First-principles data

MgZn2Ga2O6 (magnesium zinc gallium oxide) (space group R3m, No. 160) was studied in PBEsol, where its elastic constant C13 equals 104.4 GPa, its elastic constant C33 equals 272.1 GPa, its elastic constant C44 equals 47.90 GPa, its Poisson's ratio (Hill average) equals 0.363, its longitudinal speed of sound in a polycrystal equals 6.552 km/s and its transverse speed of sound in a polycrystal equals 3.039 km/s.
Sc2AsSe (space group R-3m) was studied in PBEsol, where its elastic constant C13 equals 61.93 GPa, its elastic constant C33 equals 140.7 GPa, its elastic constant C44 equals 74.33 GPa, its Drude plasma energy (mean over directions) equals 4.774 eV, its Drude plasma energy (in the basal plane) equals 4.943 eV and its Drude plasma energy (along c) equals 4.418 eV.
Within LDA, Y2SiSe (space group P4/mmm, No. 123) is found to have an elastic constant C13 of 21.42 GPa, an elastic constant C33 of 223.4 GPa, an elastic constant C44 of 37.37 GPa, a Poisson's ratio (Hill average) of 0.255, a longitudinal speed of sound in a polycrystal of 5.441 km/s and a transverse speed of sound in a polycrystal of 3.122 km/s.
Sn2SiGeO8 (space group I-4m2, No. 119) was studied in HISS, where its elastic constant C13 equals 169.4 GPa, its elastic constant C33 equals 475.8 GPa, its elastic constant C44 equals 74.74 GPa, its Poisson's ratio (Hill average) equals 0.333, its longitudinal speed of sound in a polycrystal equals 7.834 km/s and its transverse speed of sound in a polycrystal equals 3.923 km/s.
CoGa2 (space group P4/mmm) was studied in PBEsol, where its elastic constant C13 equals 86.43 GPa, its elastic constant C33 equals 308.8 GPa, its elastic constant C44 equals 65.44 GPa, its Drude plasma energy (mean over directions) equals 5.896 eV, its Drude plasma energy (in the basal plane) equals 6.421 eV and its Drude plasma energy (along c) equals 4.672 eV.
Within PBEsol, MgSc2In intermetallic (space group P4/mmm, No. 123) is found to have an elastic constant C13 of 56.38 GPa, an elastic constant C33 of 84.77 GPa, an elastic constant C44 of 63.10 GPa, a Poisson's ratio (Hill average) of 0.249, a longitudinal speed of sound in a polycrystal of 5.145 km/s and a transverse speed of sound in a polycrystal of 2.973 km/s.
Within PBEsol, Pb2Fe2OS2F2 (space group I4/mmm) is found to have an elastic constant C13 of 49.21 GPa, an elastic constant C33 of 98.45 GPa, an elastic constant C44 of 31.02 GPa, a largest spin moment on one atom of 2.957 μB, a Poisson's ratio (Hill average) of 0.297 and a longitudinal speed of sound in a polycrystal of 4.075 km/s.
Within HSE06, Nb2RuNi intermetallic (space group P4/mmm, No. 123) is found to have an elastic constant C13 of 211.5 GPa, an elastic constant C33 of 326.0 GPa, an elastic constant C44 of 90.90 GPa, a Poisson's ratio (Hill average) of 0.388, a longitudinal speed of sound in a polycrystal of 5.586 km/s and a transverse speed of sound in a polycrystal of 2.393 km/s.
Within PBEsol, NaLiBe2P2 (space group P-3m1) is found to have an elastic constant C13 of 15.83 GPa, an elastic constant C33 of 53.68 GPa, an elastic constant C44 of 24.71 GPa, a Poisson's ratio (Hill average) of 0.193, a longitudinal speed of sound in a polycrystal of 7.506 km/s and a transverse speed of sound in a polycrystal of 4.628 km/s.
Within PBEsol, Ca2SeH2 (space group I4/mmm, No. 139) is found to have an elastic constant C13 of 24.53 GPa, an elastic constant C33 of 89.58 GPa, an elastic constant C44 of 21.53 GPa, a Poisson's ratio (Hill average) of 0.260, a longitudinal speed of sound in a polycrystal of 5.285 km/s and a transverse speed of sound in a polycrystal of 3.012 km/s.
Within PBEsol, PbB2SnO6 (space group R-3, No. 148) is found to have an elastic constant C13 of 86.85 GPa, an elastic constant C33 of 117.3 GPa, an elastic constant C44 of 40.13 GPa, a Poisson's ratio (Hill average) of 0.322, a longitudinal speed of sound in a polycrystal of 5.465 km/s and a transverse speed of sound in a polycrystal of 2.803 km/s.
LiBiSSe (space group R3m, No. 160) was studied in PBEsol, where its elastic constant C13 equals 25.08 GPa, its elastic constant C33 equals 62.88 GPa, its elastic constant C44 equals 22.73 GPa, its Poisson's ratio (Hill average) equals 0.256, its longitudinal speed of sound in a polycrystal equals 3.563 km/s and its transverse speed of sound in a polycrystal equals 2.041 km/s.